First-principles data

monoclinic Zn3TeSe2 in Cc / r2SCAN+rVV10 / density: 5.50 g/cm³ / energy above competing phases: 14 meV/atom / cohesive energy: 2.88 eV/atom
hexagonal Pt3Pd2La in P6/mmm / DFT-r2SCAN / density: 14.02 g/cm³ / energy above competing phases: -10 meV/atom / cohesive energy: 5.64 eV/atom / states at Fermi level: 0.74 per eV per atom
monoclinic Bi2Si2O7 in C2/m / DFT-r2SCAN / density: 6.38 g/cm³ / energy above competing phases: 53 meV/atom / cohesive energy: 5.31 eV/atom
tetragonal Sn8Fe7MgCu16Se32 in I-42m / DFT-r2SCAN / density: 5.51 g/cm³ / energy above competing phases: 27 meV/atom / cohesive energy: 3.57 eV/atom / states at Fermi level: 0.00 per eV per atom
TlBC4N4 in I41/a / DFT-r2SCAN / density: 2.98 g/cm³ / energy above competing phases: 487 meV/atom / cohesive energy: 5.58 eV/atom; vs measured: density 2.895 g/cm³ (tetragonal, calculated from X-ray cell)
tetragonal Nd2BaS4 in I-42d / r2SCAN+rVV10 / density: 5.38 g/cm³ / energy above competing phases: 33 meV/atom; vs measured: Nd2BaS4 (CaFe2O4 type, Pnma): density 4.83 g/cm³ (X-ray density)
tetragonal Ga3Ag5Mg2 in P4/mmm / DFT-r2SCAN / density: 7.62 g/cm³ / energy above competing phases: 58 meV/atom / cohesive energy: 2.67 eV/atom / states at Fermi level: 0.26 per eV per atom
orthorhombic Al3ZnRh4 in Pmmm / DFT-r2SCAN / density: 8.78 g/cm³ / energy above competing phases: 1 meV/atom / cohesive energy: 5.29 eV/atom / states at Fermi level: 0.18 per eV per atom
monoclinic strontium cobaltate in C2/m / DFT-r2SCAN / density: 5.64 g/cm³ / energy above competing phases: 26 meV/atom / cohesive energy: 5.02 eV/atom; vs measured: SrCoO3 (perovskite, Pm-3m): density 5.605 g/cm³ (from unit-cell volume)
tetragonal Zn2SeS in P-4m2 / r2SCAN+rVV10 / density: 4.82 g/cm³ / energy above competing phases: 10 meV/atom / cohesive energy: 3.18 eV/atom
Ta3Ru5B2 in P4/mbm / DFT-PBEsol / density: 13.62 g/cm³ / energy above competing phases: -44 meV/atom / states at Fermi level: 0.13 per eV per atom
V2Ni21B6 in Fm-3m, no spin / DFT-r2SCAN / density: 8.40 g/cm³ / cohesive energy: 5.24 eV/atom / states at Fermi level: 0.75 per eV per atom
tetragonal Ta2CN in P4/mmm / DFT-r2SCAN / density: 14.83 g/cm³ / energy above competing phases: 178 meV/atom / cohesive energy: 7.92 eV/atom / states at Fermi level: 0.36 per eV per atom
monoclinic Cr2Ta2C3 in C2/m / DFT-PBEsol / density: 11.18 g/cm³ / energy above competing phases: 3 meV/atom / states at Fermi level: 0.48 per eV per atom
rhombohedral gallium germanium telluride in R-3m / r2SCAN+rVV10 / density: 5.38 g/cm³ / energy above competing phases: -3 meV/atom / cohesive energy: 3.47 eV/atom; vs measured: density 5.46 g/cm³ (rhombohedral, calculated from lattice parameters, X-ray)
orthorhombic Zn2MgTe3 in Imm2 / DFT-r2SCAN / density: 4.92 g/cm³ / energy above competing phases: 14 meV/atom / cohesive energy: 2.63 eV/atom